When Ag-site Au (site 1 of 2) in Ag₂CuAsS₄ (space group No. 82) (1 in 8) is calculated with HSE06, the calculated energy separation between the highest filled and lowest empty states is 1.404 eV. When V₁₂Ge₃As (space group No. 202) is calculated with PBEsol, the formation energy per atom is -0.42 eV per atom. When La₆GeTe₅ (space group No. 12) is calculated with r2SCAN+rVV10, the electronic DOS in a window of about ±0.4 eV centered on the Fermi energy is 0.544 states/eV per atom. We ran HSE06 on Cu-site Ni in TiIr₂Cu (space group No. 123) (1 in 8) and found that its electronic DOS in a window of about ±0.4 eV centered on the Fermi energy is 0.610 states/eV per atom. We ran r2SCAN on a neutral P vacancy (site 1 of 2) in In3N2P (space group P3m1) (36-atom cell) and found that its electronic DOS in a window of about ±0.4 eV centered on the Fermi energy is 0.093 states/eV per atom. We ran HSEsol on Se-site N (site 3 of 3) in a sheet of In₈Te₂Se₃S₃ (1 in 6) and found that its calculated energy separation between the highest filled and lowest empty states is 1.032 eV, its total spin moment ms of the cell is 1 μB and its maximum site-projected spin moment is 0.667 μB. When Sn-site Ti in HfSnS₄ (space group No. 12) (1 in 6) is calculated with r2SCAN+D3(BJ), the lattice parameter a is 12.11 angstrom, the b-axis lattice constant is 3.627 angstrom, the length of lattice vector c is 6.320 angstrom, the average bond length at the dopant site (6 nearest neighbors) is 2.460 angstrom and the volume change per atom is -1.190 %. When lithia(101) (space group No. 136) (10.0 Å film) is calculated with r2SCAN, the E_vac − E_CBM is 0.82 eV. We ran r2SCAN+rVV10 on MoSiGe (space group No. 107) and found that its calculated E_gap is 0.00 eV. We ran PBEsol on Ti-site Hf (site 1 of 3) in Ti₅Ga₂N₃ (space group No. 166) (20% Hf) and found that its electronic DOS in a window of about ±0.4 eV centered on the Fermi energy is 0.451 states/eV per atom. We ran HSE06+D3(BJ) on the neutral Li interstitial in VSn₄S₅Se₅ (space group No. 156) (45-atom cell) (remark: doubtful: the cells may differ in a second way, such as a distortion that only some of them made, so their differences needn't come from the stated change) and found that its total spin moment ms of the cell is 3.516 μB and its maximum site-projected spin moment is 1.830 μB. We ran HSE06 on N-site C in Ba₄N₂F (space group No. 166) (1 in 8) and found that its substitution energy is 2.95 eV.